Formula  Space group  Case  Theory  Remark  Smallest-magnitude principal value of the ⁶⁹Ga hyperfine tensor [MHz]  Intermediate-magnitude principal value of the ⁶⁹Ga hyperfine tensor [MHz]  Principal value of A(⁶⁹Ga) with the greatest magnitude [MHz]
zinc-blende GaAs  F-43m  Ga on As's site next to Te on As's site, charge 0, spin 1/2, about Cs symmetry, nucleus: Ga with 3 As at 2.45 to 2.47 Å and 1 Ga at 2.56 Å, 2.56 Å from the atom with the most spin  HSE  the isotropic part lacks core polarization  399  401  611
wurtzite gallium nitride  -  H_i–Mn_Ga pair, charge +1, spin 2, about Cs symmetry, nucleus: Ga with 4 N at 1.94 to 2.02 Å, 4.45 Å from the atom with the most spin  HSE  the isotropic part lacks core polarization  16.3  16.3  22.0